When Mg2HgO3 (space group R-3m) is calculated with DFT-LDA (remark: doubtful: it includes the strain energy of another functional's geometry), the ΔHf is -2.25 eV/atom. We ran HISS on LiY2AuO2Te2 (space group P-4m2) (under uniaxial strain of +2.4% in the [100] direction) (remark: without LO-TO splitting) and found that its top zone-centre optical mode is 483 cm-1. When Li2CdSnTe4 (space group I-42m) is calculated with PET-OMat-S (machine-learned potential), the VRH shear modulus G is 8.25 GPa, the Young's modulus (Voigt–Reuss–Hill average) is 22.29 GPa, the single-crystal elastic constant C11 is 33.84 GPa, the single-crystal elastic constant C12 is 25.17 GPa, the single-crystal elastic constant C13 is 20.12 GPa and the single-crystal elastic constant C33 is 28.20 GPa. We ran SevenNet-l3i5+D3(BJ) (machine-learned potential) on Sn4TiS4Se6 (space group P3m1) ((0001) plane strained biaxially by +2.25%) and found that its cell volume per atom is 24.1 Å³/atom.